Formula  Symmetry  Theory  Remark  E_f [eV/atom]
Cd₅HgSe₂Te₄  C2, monoclinic  r2SCAN meta-GGA  -  -0.55
Ba₂RuAgC  P4/mmm, tetragonal  DFT-LDA  -  0.14
NaInGa2S4  I4/m  HSE06 hybrid DFT  -  -0.77
SnGe₅S₂Te₄  Cm, monoclinic  rev-vdW-DF2  doubtful: it includes the strain energy of another functional's geometry  -0.22
Na₂SrPbI₆  R3, rhombohedral  MACE-MPA-0 (machine-learned potential)  -  -1.36
Na6O2S  P-31m  DFT-LDA  -  -1.28
double antiperovskite Na₆OSI₂  -  r2SCAN meta-GGA  -  -1.44
HfIr₂Zn  Fm3̄m, cubic  DFT (PBEsol)  -  -0.69
TiP2O6F2  P-3  MS1  doubtful: it includes the strain energy of another functional's geometry  -2.68
Tl₂HfBr₆  C2/m, monoclinic  r2SCAN meta-GGA  -  -1.50
RbK₄AuSb₂  R3̄m, rhombohedral  vdW-DF3-opt1  -  -0.52
Rb₅CuSbAs  R3m, rhombohedral  r2SCAN meta-GGA  -  -0.44
Hg₂PCl₂  C2/m, monoclinic  MS0  -  -0.47
Sr₃S₂Te  P3̄m1, trigonal  PET-OMAD-S (machine-learned potential)  -  -2.02
KHCl₂  C2/c, monoclinic  r2SCAN+D3(BJ)-ATM  -  -1.44
CsSiH₂  C2, monoclinic  mBEEF  -  -0.21
RbScTe₂  P3̄m1, trigonal  DFT (PBEsol)  -  -1.22
MgIn3O  Pm-3m  MACE-MPA-0 (machine-learned potential)  -  -0.35
Rh₃Pt₃Au₂Zn₄  I4/mmm, tetragonal  SOGGA  -  -0.26
Ti6GaC  R-3  DFT-LDA  doubtful: it includes the strain energy of another functional's geometry  -0.36
Li₂Pb₂Se₃  C2/m, monoclinic  TM  doubtful: the cell isn't fully relaxed  -0.83
WSn₂  I4/mcm, tetragonal  OFR2  -  0.20
Tl4H4Te3Se  P1  rVV10  doubtful: it relaxed to a cell whose proportions differ from the given one's by over 8%  0.00
Lu₂Pt₂Al  Immm, orthorhombic  HSE06 hybrid DFT  -  -1.30
CdGaAlSe₃Te  P1, triclinic  DFT (PBEsol)  -  -0.59
La₂ZnCu₃  Pmm2, orthorhombic  HSE06 hybrid DFT  doubtful: it includes the strain energy of another functional's geometry  -0.23
ZnHfN₂  P3m1, trigonal  HSE06 hybrid DFT  -  -1.06
Ta₆MoW₃  Amm2, orthorhombic  PET-MAD-S 1.6 (machine-learned potential)  -  -0.09
Au8SF6  R-3  PET-MAD-S 1.6 (machine-learned potential)  -  -0.53
Ca₂AlF₈  C2/m, monoclinic  HSE06 hybrid DFT  -  -3.41
Cs₂MgH₄  I4/mmm, tetragonal  r2SCAN-L  -  -0.33
BaAlGaSn₂  I4̄m2, tetragonal  DFT-LDA  doubtful: it includes the strain energy of another functional's geometry  -0.36